Relaxed structures from a DFT study of one H2 molecule in amorphous GeO2

They can include metastable forms, forms that only their symmetry keeps from distorting, and reference structures, such as a clean host or a free molecule. Many lattices were held, and may come from another functional. Learned potentials proposed many of the starting structures, and made any amorphous part.

A cell of the film with one added H2 (36 Ge, 2 H and 72 O atoms), relaxed in r2SCAN+rVV10:
110
Lattice="11.4426 -0.0676 -0.373 -0.0677 12.4195 0.459 -0.3731 0.459 12.6983" pbc="T T T"
O 5.96 0.052 -0.012
Ge 0.9 6.266 0.218
O 10.014 7.975 0.714
Ge 9.797 11.542 0.735
O 3.04 10.287 0.834
Ge 11.014 1.749 0.878
O 0.981 2.786 0.85
O 9.578 2.761 1.023
O 6.06 7.01 1.303
Ge 6.954 0.107 1.427
Ge 7.412 5.892 1.363
O 7.116 4.212 1.634
O 11.001 10.707 1.709
O 8.62 12.261 1.811
O 0.911 6.081 1.988
Ge 8.19 2.906 2.099
O 6.948 1.665 2.213
O 1.544 8.743 2.173
Ge 9.405 7.967 2.36
Ge 2.7 10.006 2.545
O 8.473 6.505 2.62
O 8.588 9.491 2.551
O -0.037 0.97 2.773
O 6.26 11.222 2.869
Ge 0.908 7.429 3.116
O 4.078 9.328 3.345
O 10.783 7.777 3.413
O 1.991 11.35 3.417
Ge 0.25 11.673 3.441
O 8.942 3.196 3.656
Ge 7.404 10.153 3.663
O 6.594 8.774 4.318
O 1.928 7.446 4.546
O 6.896 4.888 4.644
Ge 4.899 8.5 4.626
O 11.09 10.903 4.557
O 4.794 6.747 4.727
O 8.184 11.105 4.896
Ge 8.174 3.777 5.106
O 0.77 5.281 5.665
Ge 6.014 5.95 5.709
Ge 9.74 11.089 5.673
O 7.394 2.396 5.858
O -0.157 2.698 5.852
O 9.837 0.225 6.006
O 9.373 4.603 6.104
Ge 1.281 6.897 6.092
O 1.275 0.381 6.232
Ge 11.094 4.214 6.199
O 4.581 9.163 6.219
O 7.138 7.084 6.436
O -0.189 7.666 6.613
Ge -0.189 1.215 6.779
O 9.753 9.868 6.923
O 5.22 5.069 7.006
O 2.097 10.021 7.11
O 2.591 7.213 7.219
O 4.813 2.195 7.341
Ge 6.575 2.085 7.359
Ge 3.337 8.799 7.387
Ge 10.494 8.423 7.561
O 6.981 0.416 7.685
Ge 1.93 11.632 7.772
O 11.097 1.6 8.109
Ge 7.54 7.353 8.12
O 0.237 4.398 8.233
O 9.277 7.351 8.215
O 3.434 12.233 8.41
Ge 3.759 1.459 8.535
O 6.99 3.349 8.533
O 2.347 2.476 8.576
Ge 5.897 4.742 8.598
O 6.836 8.88 8.608
O 3.988 8.825 9.005
O 0.708 11.529 9.027
Ge 0.73 2.928 9.077
O 6.857 6.105 9.165
O 0.158 8.75 9.274
O 8.581 11.105 9.55
O 4.5 4.477 9.628
Ge 5.535 9.249 9.717
Ge 7.093 12.013 9.67
Ge 0.645 10.193 10.147
O 5.731 10.961 10.053
O 4.403 1.259 10.151
O 7.237 0.857 10.442
O 0.497 3.21 10.773
O 8.848 8.543 10.766
O 2.217 10.059 10.91
Ge 9.238 10.247 10.924
O 10.942 10.609 11.013
Ge 5.778 1.452 11.216
O 5.651 8.419 11.252
H 1.987 0.473 11.411
H 1.253 0.611 11.36
Ge 4.542 4.21 11.373
O 5.915 3.145 11.677
O 10.407 6.224 11.847
O 3.123 3.33 11.936
Ge 1.442 3.819 12.116
Ge 9.134 7.4 12.071
O 1.62 5.564 12.202
O 4.805 5.718 12.169
O 10.338 0.994 12.319
O 0.716 8.375 12.345
O 7.697 6.488 12.421
O 8.53 10.974 12.353
Ge 4.846 7.439 12.451
Ge 2.183 9.36 12.531
O 3.267 8.024 12.843

A cell of the film with one added H2 (36 Ge, 2 H and 72 O atoms), relaxed in r2SCAN+rVV10:
110
Lattice="11.4426 -0.0676 -0.373 -0.0677 12.4195 0.459 -0.3731 0.459 12.6983" pbc="T T T"
O 5.966 0.053 -0.023
Ge 0.895 6.27 0.208
O 10.007 7.972 0.715
Ge 9.801 11.544 0.733
O 3.026 10.295 0.84
Ge 11.014 1.752 0.88
O 0.979 2.796 0.856
O 9.575 2.761 1.017
O 6.052 7.01 1.301
Ge 6.955 0.109 1.419
Ge 7.404 5.891 1.362
O 7.111 4.211 1.63
O 10.997 10.706 1.714
O 8.622 12.265 1.805
O 0.911 6.079 1.977
Ge 8.188 2.906 2.095
O 6.947 1.665 2.207
O 1.539 8.741 2.182
Ge 9.4 7.962 2.362
O 8.462 6.503 2.621
O 8.589 9.489 2.555
Ge 2.692 10.007 2.551
O -0.041 0.973 2.776
O 6.26 11.221 2.858
Ge 0.905 7.42 3.115
O 10.779 7.764 3.412
O 4.069 9.334 3.357
O 1.984 11.354 3.418
Ge 0.243 11.676 3.444
O 8.943 3.198 3.65
Ge 7.402 10.158 3.66
O 6.593 8.779 4.319
O 1.925 7.426 4.545
O 6.891 4.878 4.642
Ge 4.9 8.499 4.628
O 11.087 10.905 4.562
O 4.799 6.744 4.714
O 8.18 11.113 4.892
Ge 8.172 3.771 5.103
H 3.929 12.273 5.242
O 0.767 5.27 5.683
Ge 6.012 5.947 5.704
Ge 9.733 11.084 5.676
H 4.405 11.977 5.736
O 7.398 2.384 5.849
O -0.169 2.69 5.864
O 9.837 0.214 6.019
O 9.366 4.6 6.106
Ge 1.277 6.89 6.095
O 1.281 0.384 6.23
Ge 11.085 4.206 6.211
O 4.598 9.135 6.234
O 7.143 7.074 6.431
O -0.191 7.667 6.608
Ge -0.189 1.203 6.787
O 9.734 9.853 6.916
O 5.212 5.072 7.002
O 2.108 10.019 7.102
O 2.586 7.209 7.222
Ge 6.576 2.076 7.348
O 4.813 2.187 7.327
Ge 3.338 8.791 7.391
Ge 10.489 8.417 7.559
O 6.977 0.406 7.673
Ge 1.941 11.63 7.764
O 11.102 1.584 8.117
Ge 7.539 7.345 8.116
O 9.275 7.343 8.216
O 0.219 4.388 8.251
O 3.434 12.227 8.433
Ge 3.761 1.462 8.529
O 6.986 3.343 8.521
O 2.347 2.477 8.557
Ge 5.892 4.736 8.591
O 6.834 8.872 8.602
O 3.984 8.822 9.011
O 0.706 11.52 9.008
Ge 0.731 2.917 9.079
O 6.854 6.097 9.16
O 0.155 8.747 9.27
O 8.582 11.102 9.543
O 4.497 4.472 9.624
Ge 5.536 9.245 9.714
Ge 7.094 12.009 9.661
O 5.733 10.957 10.046
O 4.4 1.28 10.149
Ge 0.642 10.193 10.139
O 7.236 0.859 10.427
O 0.526 3.159 10.785
O 8.843 8.545 10.765
O 2.21 10.075 10.911
Ge 9.237 10.248 10.921
O 10.941 10.612 11.005
Ge 5.781 1.456 11.208
O 5.657 8.418 11.251
Ge 4.545 4.211 11.371
O 5.923 3.148 11.672
O 10.402 6.23 11.838
O 3.131 3.337 11.953
Ge 1.447 3.82 12.121
Ge 9.126 7.4 12.07
O 1.609 5.567 12.182
O 4.801 5.723 12.163
O 10.35 0.994 12.321
O 0.713 8.382 12.344
O 8.533 10.979 12.349
O 7.691 6.487 12.421
Ge 4.842 7.443 12.447
Ge 2.178 9.371 12.529
O 3.265 8.035 12.833

A cell of the film with one added H2 (36 Ge, 2 H and 72 O atoms), relaxed in r2SCAN+rVV10:
110
Lattice="11.4426 -0.0676 -0.373 -0.0677 12.4195 0.459 -0.3731 0.459 12.6983" pbc="T T T"
O 5.978 0.038 -0.049
O 9.997 7.976 0.69
Ge 9.79 11.535 0.715
O 0.973 2.78 0.843
O 3.002 10.304 0.826
Ge 11.009 1.736 0.871
O 9.573 2.75 1.015
O 6.051 7.006 1.295
Ge 6.948 0.099 1.405
H 3.846 0.839 1.351
Ge 7.402 5.886 1.352
O 7.11 4.205 1.62
O 10.991 10.692 1.688
O 8.617 12.25 1.798
O 0.895 6.059 1.957
H 3.707 0.955 2.075
Ge 8.184 2.898 2.088
O 1.558 8.709 2.136
O 6.944 1.656 2.197
Ge 9.399 7.965 2.341
Ge 2.679 10.001 2.537
O 8.471 6.499 2.601
O 8.589 9.489 2.552
O -0.043 0.953 2.764
O 6.249 11.212 2.842
Ge 0.905 7.407 3.085
O 4.066 9.328 3.326
O 10.785 7.77 3.382
Ge 0.215 11.651 3.437
O 1.95 11.3 3.453
O 8.933 3.2 3.644
Ge 7.386 10.145 3.648
O 6.577 8.759 4.29
O 1.918 7.427 4.52
O 11.033 10.887 4.543
O 6.885 4.896 4.63
Ge 4.882 8.498 4.609
O 4.776 6.746 4.718
O 8.136 11.093 4.903
Ge 8.158 3.78 5.092
O 0.738 5.294 5.674
Ge 6.001 5.956 5.698
Ge 9.697 11.094 5.67
O 7.378 2.396 5.836
O -0.159 2.708 5.841
O 9.802 0.247 5.97
O 9.352 4.598 6.105
Ge 1.259 6.912 6.073
O 1.242 0.365 6.213
Ge 11.074 4.215 6.205
O 4.564 9.165 6.201
Ge 11.228 1.149 6.381
O 7.123 7.092 6.425
O -0.198 7.721 6.573
O 9.735 9.897 6.942
O 5.214 5.069 6.995
O 2.081 10.022 7.102
O 2.57 7.22 7.2
Ge 6.569 2.08 7.34
O 4.807 2.195 7.317
Ge 3.323 8.802 7.373
Ge 10.486 8.441 7.544
O 6.974 0.408 7.656
Ge 1.911 11.633 7.762
O 11.079 1.59 8.087
Ge 7.539 7.352 8.107
O 0.215 4.388 8.243
O 9.277 7.352 8.188
O 3.426 12.235 8.379
Ge 3.753 1.458 8.508
O 2.333 2.465 8.54
O 6.985 3.342 8.515
Ge 5.895 4.738 8.584
O 6.83 8.875 8.598
O 3.979 8.827 8.99
O 0.711 11.537 9.037
Ge 0.719 2.908 9.063
O 6.862 6.098 9.15
O 0.152 8.753 9.257
O 8.577 11.102 9.528
O 4.499 4.477 9.616
Ge 7.089 12.008 9.643
Ge 5.526 9.247 9.704
O 5.727 10.959 10.036
O 4.396 1.269 10.127
Ge 0.64 10.188 10.144
O 7.234 0.864 10.402
O 8.83 8.539 10.745
O 0.517 3.132 10.771
O 2.206 10.056 10.916
Ge 9.226 10.242 10.906
O 10.93 10.599 11.007
Ge 5.777 1.452 11.187
O 5.637 8.419 11.242
Ge 4.538 4.209 11.362
O 5.912 3.142 11.663
O 10.38 6.216 11.823
O 3.124 3.327 11.932
Ge 1.437 3.799 12.105
Ge 9.112 7.396 12.052
O 1.59 5.547 12.158
O 4.787 5.719 12.161
O 10.337 0.986 12.307
O 0.706 8.356 12.318
O 8.515 10.974 12.332
O 7.677 6.485 12.405
Ge 4.834 7.44 12.445
Ge 2.161 9.356 12.538
O 3.26 8.031 12.849
Ge 0.504 6.707 12.885

A cell of the film with one added H2 (36 Ge, 2 H and 72 O atoms), relaxed in r2SCAN+rVV10:
110
Lattice="11.4426 -0.0676 -0.373 -0.0677 12.4195 0.459 -0.3731 0.459 12.6983" pbc="T T T"
O 5.923 0.132 0.037
H 6.371 9.648 0.326
O 10.002 7.971 0.696
H 5.781 9.879 0.718
Ge 9.787 11.541 0.736
O 3.007 10.31 0.824
Ge 11.02 1.743 0.885
O 0.987 2.78 0.855
O 9.589 2.761 1.042
O 6.066 7.007 1.293
Ge 7.412 5.883 1.359
Ge 6.945 0.136 1.458
O 7.13 4.205 1.645
O 10.989 10.703 1.711
O 8.604 12.259 1.804
O 0.898 6.076 1.961
Ge 8.215 2.915 2.133
O 1.538 8.735 2.149
O 6.98 1.674 2.279
Ge 9.396 7.972 2.344
O 8.58 9.498 2.537
Ge 2.686 10.002 2.534
O 8.471 6.506 2.612
O -0.036 0.962 2.78
O 6.252 11.256 2.908
Ge 0.898 7.422 3.092
O 4.076 9.31 3.304
O 10.778 7.782 3.391
O 1.984 11.334 3.425
Ge 0.244 11.664 3.443
O 8.968 3.22 3.685
Ge 7.398 10.156 3.656
O 6.587 8.765 4.286
O 1.921 7.435 4.52
Ge 4.893 8.496 4.599
O 11.086 10.893 4.558
O 6.894 4.875 4.657
O 4.791 6.743 4.718
O 8.179 11.081 4.908
Ge 8.179 3.779 5.134
O 0.761 5.288 5.678
Ge 6.01 5.953 5.706
Ge 9.739 11.092 5.673
O 7.41 2.389 5.883
O -0.156 2.713 5.856
O 9.83 0.242 5.978
O 9.37 4.61 6.139
Ge 1.275 6.909 6.075
O 1.27 0.39 6.227
Ge 11.092 4.222 6.218
O 4.568 9.176 6.183
O 7.138 7.091 6.421
O -0.191 7.694 6.587
Ge -0.196 1.222 6.769
O 9.77 9.896 6.947
O 5.219 5.08 7.01
O 2.088 10.034 7.088
O 2.588 7.228 7.196
O 4.802 2.2 7.331
Ge 6.564 2.085 7.37
Ge 3.331 8.815 7.361
Ge 10.501 8.433 7.551
O 6.946 0.415 7.72
Ge 1.926 11.639 7.765
O 11.089 1.596 8.101
Ge 7.543 7.361 8.104
O 9.28 7.362 8.199
O 0.24 4.396 8.252
O 3.434 12.231 8.405
Ge 3.761 1.455 8.531
O 2.344 2.464 8.581
O 6.969 3.344 8.552
Ge 5.896 4.753 8.602
O 6.827 8.886 8.576
O 3.977 8.856 8.979
O 0.708 11.534 9.023
Ge 0.726 2.915 9.08
O 6.88 6.105 9.151
O 0.172 8.745 9.261
O 4.492 4.527 9.633
O 8.575 11.114 9.552
Ge 5.531 9.233 9.698
Ge 7.08 12.007 9.7
O 4.419 1.258 10.143
Ge 0.646 10.191 10.136
O 5.74 10.93 10.096
O 7.23 0.834 10.49
O 0.504 3.149 10.785
O 8.829 8.544 10.754
O 2.216 10.075 10.904
Ge 9.237 10.244 10.917
O 10.941 10.6 11.003
Ge 5.772 1.47 11.233
O 5.655 8.302 11.172
Ge 4.531 4.223 11.371
O 5.919 3.171 11.652
O 10.397 6.228 11.816
O 3.121 3.32 11.922
Ge 1.44 3.805 12.114
Ge 9.118 7.394 12.055
O 1.602 5.553 12.174
O 4.758 5.701 12.229
O 10.337 0.991 12.326
O 0.724 8.368 12.32
O 7.694 6.468 12.414
Ge 4.843 7.431 12.447
O 8.533 10.965 12.351
Ge 2.177 9.371 12.522
O 3.283 8.058 12.842
Ge 0.516 6.721 12.889

A cell of the film with one added H2 (36 Ge, 2 H and 72 O atoms), relaxed in r2SCAN+rVV10:
110
Lattice="11.4426 -0.0676 -0.373 -0.0677 12.4195 0.459 -0.3731 0.459 12.6983" pbc="T T T"
O 5.929 0.059 -0.033
Ge 0.858 6.269 0.208
O 9.972 7.978 0.695
Ge 9.761 11.541 0.711
O 0.944 2.786 0.826
O 2.992 10.298 0.816
Ge 10.978 1.748 0.854
O 9.541 2.761 0.999
Ge 7.373 5.891 1.342
O 6.019 7.008 1.286
Ge 6.919 0.11 1.408
O 7.081 4.211 1.613
O 10.958 10.705 1.693
O 8.585 12.264 1.786
O 0.865 6.087 1.978
Ge 8.158 2.907 2.081
O 6.917 1.666 2.198
O 1.504 8.745 2.156
Ge 9.362 7.971 2.341
O 8.542 9.493 2.531
Ge 2.656 10.014 2.527
O 8.433 6.505 2.599
O -0.079 0.972 2.751
O 6.224 11.228 2.854
Ge 0.865 7.437 3.104
O 4.035 9.334 3.323
O 10.738 7.789 3.397
O 1.946 11.354 3.4
Ge 0.205 11.676 3.423
O 8.909 3.205 3.635
Ge 7.363 10.155 3.648
O 6.549 8.775 4.298
O 1.882 7.464 4.536
O 11.046 10.909 4.541
O 6.859 4.895 4.626
Ge 4.853 8.504 4.605
O 4.75 6.75 4.706
O 8.142 11.098 4.889
Ge 8.14 3.787 5.086
O 11.242 2.625 5.456
O 0.741 5.279 5.631
Ge 5.971 5.956 5.688
Ge 9.7 11.087 5.663
O 7.368 2.404 5.841
O 9.795 0.222 5.998
O 9.344 4.613 6.078
Ge 1.243 6.894 6.078
O 1.234 0.383 6.222
Ge 11.063 4.215 6.167
O 11.206 7.568 6.239
O 4.534 9.166 6.198
Ge 11.21 1.147 6.393
O 7.089 7.091 6.422
O 9.723 9.863 6.908
O 5.176 5.07 6.982
O 2.053 10.022 7.102
O 2.551 7.214 7.205
Ge 6.552 2.09 7.342
O 4.788 2.19 7.317
Ge 3.295 8.801 7.371
Ge 10.453 8.414 7.55
O 6.963 0.423 7.668
Ge 1.891 11.634 7.763
O 11.067 1.606 8.094
Ge 7.491 7.36 8.106
O 0.213 4.403 8.2
O 9.227 7.352 8.204
O 3.398 12.235 8.397
Ge 3.732 1.462 8.513
O 6.954 3.359 8.515
O 2.32 2.48 8.557
Ge 5.851 4.746 8.575
O 6.794 8.888 8.594
O 3.949 8.832 8.988
O 0.668 11.53 9.016
Ge 0.703 2.938 9.052
O 6.801 6.114 9.149
O 0.116 8.747 9.262
O 8.551 11.102 9.529
O 4.455 4.475 9.605
Ge 5.493 9.259 9.704
Ge 7.067 12.016 9.652
O 5.699 10.97 10.036
O 4.377 1.266 10.13
Ge 0.606 10.191 10.133
O 7.211 0.862 10.423
O 0.463 3.232 10.745
O 8.81 8.54 10.747
O 2.178 10.055 10.895
Ge 9.203 10.243 10.906
O 10.905 10.608 11.002
Ge 5.752 1.459 11.196
O 5.602 8.432 11.241
H 1.231 0.598 11.313
H 1.971 0.501 11.366
Ge 4.503 4.214 11.351
O 5.881 3.153 11.656
O 10.368 6.222 11.835
O 3.086 3.334 11.916
Ge 1.406 3.827 12.096
O 4.761 5.725 12.144
Ge 9.095 7.399 12.054
O 1.583 5.571 12.194
O 10.305 0.992 12.294
O 0.673 8.377 12.331
O 8.491 10.974 12.331
O 7.656 6.49 12.4
Ge 4.8 7.444 12.437
Ge 2.138 9.365 12.519
O 3.225 8.032 12.84

A cell of the film with one added H2 (36 Ge, 2 H and 72 O atoms), relaxed in r2SCAN+rVV10:
110
Lattice="11.4426 -0.0676 -0.373 -0.0677 12.4195 0.459 -0.3731 0.459 12.6983" pbc="T T T"
O 6.012 0.002 -0.043
Ge 0.938 6.207 0.199
O 10.048 7.919 0.703
Ge 9.846 11.492 0.716
O 1.023 2.744 0.847
O 3.045 10.246 0.822
Ge 11.06 1.698 0.869
O 9.624 2.71 1.02
Ge 7.45 5.83 1.347
O 6.105 6.958 1.285
Ge 6.998 0.052 1.401
O 7.153 4.151 1.616
O 11.042 10.655 1.698
O 8.665 12.207 1.791
O 0.957 6.016 1.968
Ge 8.231 2.849 2.09
O 6.993 1.604 2.2
O 1.573 8.679 2.166
Ge 9.443 7.905 2.352
Ge 2.721 9.95 2.535
O 8.508 6.442 2.606
O 8.64 9.433 2.553
O 0.005 0.919 2.766
O 6.3 11.16 2.833
Ge 0.947 7.358 3.104
O 4.109 9.269 3.318
O 10.82 7.698 3.402
O 2.02 11.286 3.422
Ge 0.28 11.621 3.436
O 8.982 3.153 3.643
Ge 7.44 10.101 3.645
O 6.627 8.724 4.302
O 1.965 7.369 4.534
O 11.111 10.852 4.548
O 6.925 4.831 4.635
Ge 4.931 8.451 4.606
O 4.829 6.698 4.712
O 8.207 11.068 4.875
Ge 8.211 3.729 5.094
O 0.812 5.213 5.682
Ge 6.046 5.9 5.696
Ge 9.758 11.034 5.663
O 7.447 2.336 5.839
O -0.147 2.642 5.856
O 9.404 4.562 6.097
Ge 1.317 6.836 6.085
O 1.3 0.331 6.222
Ge 11.121 4.158 6.21
O 4.607 9.118 6.195
O 7.176 7.028 6.423
O 9.794 12.578 6.475
O -0.151 7.614 6.596
Ge -0.168 1.155 6.778
O 9.758 9.793 6.893
O 5.248 5.022 6.993
O 2.127 9.968 7.101
O 2.628 7.162 7.208
Ge 6.616 2.024 7.332
O 4.854 2.135 7.302
Ge 3.371 8.749 7.371
Ge 10.525 8.367 7.542
O 7.019 0.355 7.661
Ge 1.964 11.582 7.757
O 11.131 1.537 8.109
Ge 7.583 7.293 8.106
O 0.259 4.334 8.248
O 9.319 7.286 8.203
O 3.474 12.179 8.387
Ge 3.804 1.407 8.503
O 2.384 2.415 8.541
O 7.021 3.291 8.507
Ge 5.931 4.686 8.581
O 6.88 8.822 8.59
O 4.031 8.778 8.986
O 0.746 11.482 9.017
Ge 0.772 2.86 9.071
O 6.896 6.045 9.15
O 0.189 8.703 9.253
O 8.627 11.048 9.531
O 4.536 4.424 9.614
Ge 7.14 11.957 9.648
Ge 5.58 9.195 9.698
O 5.78 10.905 10.04
O 4.454 1.22 10.119
Ge 0.678 10.141 10.131
O 7.286 0.809 10.412
H 8.884 3.4 10.502
O 0.576 3.092 10.777
O 8.883 8.488 10.754
O 2.25 10.011 10.895
Ge 9.277 10.191 10.911
O 10.981 10.551 11.004
H 8.999 3.893 11.051
Ge 5.827 1.407 11.188
O 5.696 8.358 11.23
Ge 4.585 4.16 11.36
O 5.963 3.098 11.655
O 10.443 6.171 11.831
O 3.176 3.277 11.941
Ge 1.492 3.759 12.111
Ge 9.169 7.344 12.06
O 1.652 5.507 12.168
O 4.838 5.669 12.159
O 10.392 0.945 12.307
O 0.758 8.316 12.329
O 8.573 10.925 12.338
O 7.739 6.422 12.406
Ge 4.886 7.391 12.437
Ge 2.217 9.314 12.515
O 3.314 7.989 12.834

A cell of the film with one added H2 (36 Ge, 2 H and 72 O atoms), relaxed in r2SCAN+rVV10:
110
Lattice="11.9924 -0.0531 -0.4534 -0.0619 13.0124 -0.0189 -0.4539 0.0146 11.75" pbc="T T T"
O 10.183 2.929 -0.356
Ge 7.849 6.18 -0.264
Ge 10.524 12.74 -0.316
Ge 1.099 11.484 0.135
O 6.15 6.481 0.176
O 6.055 2.445 0.362
Ge 11.742 3.282 0.391
O 4.674 12.876 0.54
O 11.715 0.788 0.59
O 11.633 5.053 0.613
O 9.124 12.618 0.718
O 8.757 5.481 1.031
O 4.49 10.099 1.023
Ge 8.376 11.046 0.966
Ge 5.197 11.588 1.602
Ge 10.38 5.707 1.668
Ge 5.488 3.161 1.842
O 4.095 4.27 1.762
O 9.571 10.085 1.808
O 6.907 11.317 1.872
O 1.239 11.76 1.868
O 10.568 7.418 1.988
O 2.496 1.199 2.1
Ge 0.907 0.435 2.293
O 6.813 4.156 2.423
O 0.007 2.785 2.528
H 1.024 8.627 2.591
H 1.168 9.348 2.723
Ge 9.542 8.618 2.756
O 7.827 8.24 2.901
O 5.088 1.912 3.041
O 4.462 12.126 3.098
Ge 3.805 0.732 3.216
O 10.448 4.83 3.2
Ge 3.652 4.784 3.384
Ge 11.178 3.255 3.54
O 3.035 6.418 3.568
O 0.349 0.466 3.952
O 2.568 3.544 3.985
O 5.256 8.059 3.966
O 9.861 2.205 4.063
Ge 6.714 4.612 4.125
O 10.22 8.997 4.318
Ge 6.941 7.778 4.353
O 5.014 4.747 4.503
O 7.477 6.112 4.62
O 3.074 0.636 4.826
Ge 3.824 7.432 4.786
O 1.505 11.133 4.788
O 7.371 3.243 4.955
Ge 1.455 12.85 5.099
O 2.596 8.593 5.242
Ge 8.991 2.825 5.449
O 0.222 3.24 5.408
Ge 1.913 3.635 5.603
Ge 10.978 8.348 5.741
O 7.375 8.771 5.739
O -0.177 6.873 5.97
Ge 1.773 9.923 6.024
O 9.877 4.212 6.097
O 2.103 5.295 6.108
O 4.434 6.695 6.274
O 0.984 0.314 6.709
O 0.218 9.52 6.731
O 8.589 1.735 6.765
O 2.642 2.688 6.866
O 9.821 8.057 7.022
Ge 0.987 6.201 7.097
O 5.836 1.443 7.332
Ge 8.098 8.281 7.261
O 2.594 10.795 7.293
O 6.981 4.111 7.488
Ge 1.993 1.313 7.743
Ge 7.252 2.379 7.737
Ge 10.535 4.414 7.719
O 7.166 6.903 7.842
Ge 3.842 7.266 7.816
O 4.528 8.882 7.847
O 2.065 7.319 7.939
O 5.296 11.609 7.897
O 0.157 5.132 8.213
Ge 3.998 10.478 8.287
Ge 5.057 0.267 8.364
O 3.319 0.38 8.381
Ge 7.684 5.364 8.494
O 10.575 2.911 8.608
O 9.438 5.471 8.581
O 7.937 9.453 8.557
O 1.033 1.847 9.088
O 4.507 6.382 9.192
O 7.805 2.321 9.404
Ge 9.503 2.222 9.804
O 9.905 0.521 9.912
O 5.636 0.61 9.982
O 3.63 10.751 9.976
O 7.172 5.099 10.14
Ge 7.426 9.068 10.189
O 5.701 8.8 10.313
Ge 4.793 7.325 10.664
Ge 1.505 1.621 10.765
O 3.195 2.08 10.871
O 8.217 7.674 10.94
O 1.3 12.904 11.031
O 3.241 7.995 11.12
O 7.714 10.547 11.058
O 10.917 11.26 11.078
Ge 4.66 1.229 11.281
Ge 3.13 9.738 11.32
O 1.408 10.004 11.466
O 0.682 2.924 11.624

A cell of the film with one added H2 (36 Ge, 2 H and 72 O atoms), relaxed in r2SCAN+rVV10:
110
Lattice="11.9924 -0.0531 -0.4534 -0.0619 13.0124 -0.0189 -0.4539 0.0146 11.75" pbc="T T T"
O 10.194 2.941 -0.358
Ge 7.847 6.171 -0.257
Ge 10.529 12.744 -0.318
Ge 1.092 11.47 0.141
O 6.146 6.475 0.175
O 6.056 2.423 0.362
Ge 11.752 3.299 0.391
O 4.669 12.859 0.528
O 11.708 0.783 0.613
O 11.64 5.072 0.597
O 9.107 12.626 0.685
Ge 8.372 11.049 0.948
O 8.764 5.491 1.043
O 4.485 10.084 1.017
Ge 5.192 11.575 1.593
Ge 10.396 5.731 1.659
Ge 5.489 3.138 1.842
O 4.098 4.249 1.762
O 9.573 10.108 1.806
O 6.904 11.311 1.857
O 1.226 11.735 1.875
O 10.578 7.447 1.963
O 2.495 1.176 2.104
Ge 0.906 0.411 2.3
O 6.817 4.136 2.414
O 0.014 2.809 2.527
Ge 9.541 8.633 2.741
O 7.826 8.259 2.885
O 5.091 1.893 3.046
O 4.461 12.109 3.092
Ge 3.804 0.715 3.22
O 10.478 4.871 3.199
Ge 3.659 4.777 3.381
Ge 11.19 3.288 3.536
O 3.041 6.411 3.559
O 0.352 0.472 3.959
O 2.577 3.54 3.994
O 5.254 8.068 3.95
O 9.867 2.245 4.055
Ge 6.721 4.615 4.109
Ge 6.941 7.785 4.334
O 10.218 8.994 4.31
O 5.023 4.749 4.496
O 7.485 6.12 4.585
O 3.08 0.624 4.832
Ge 3.823 7.437 4.771
O 1.495 11.134 4.789
O 7.383 3.264 4.96
Ge 1.454 12.848 5.106
O 2.581 8.596 5.2
Ge 9.006 2.856 5.449
O 0.226 3.261 5.41
Ge 1.92 3.64 5.61
Ge 10.975 8.338 5.73
O 7.372 8.759 5.733
O -0.167 6.87 5.956
Ge 1.766 9.915 6.014
O 9.885 4.245 6.105
O 2.117 5.298 6.119
O 4.437 6.707 6.26
O 0.983 0.317 6.714
O 0.211 9.51 6.723
O 8.616 1.752 6.756
O 2.641 2.691 6.875
O 9.818 8.029 7.007
Ge 0.994 6.213 7.094
Ge 8.095 8.253 7.25
O 5.85 1.437 7.321
O 2.583 10.779 7.292
O 6.987 4.095 7.499
Ge 1.996 1.311 7.747
Ge 7.27 2.364 7.735
Ge 10.542 4.436 7.728
O 7.16 6.877 7.832
Ge 3.85 7.268 7.808
O 4.538 8.882 7.842
O 2.074 7.338 7.924
O 5.286 11.599 7.887
H 7.773 12.001 8.047
H 8.316 12.507 8.13
O 0.161 5.162 8.225
Ge 3.989 10.472 8.284
Ge 5.067 0.262 8.351
O 3.328 0.376 8.37
Ge 7.684 5.35 8.506
O 7.935 9.423 8.548
O 10.593 2.926 8.604
O 9.437 5.472 8.607
O 1.033 1.83 9.096
O 4.507 6.379 9.184
O 7.827 2.301 9.402
Ge 9.526 2.232 9.802
O 9.963 0.54 9.911
O 5.64 0.6 9.972
O 3.616 10.741 9.971
O 7.168 5.084 10.151
Ge 7.425 9.054 10.183
O 5.699 8.794 10.313
Ge 4.792 7.318 10.659
Ge 1.505 1.609 10.772
O 3.196 2.067 10.868
O 8.214 7.661 10.936
O 7.718 10.535 11.043
O 1.3 12.895 11.049
O 3.237 7.983 11.112
O 10.911 11.257 11.076
Ge 4.661 1.212 11.273
Ge 3.122 9.726 11.315
O 1.4 9.988 11.475
O 0.687 2.918 11.628
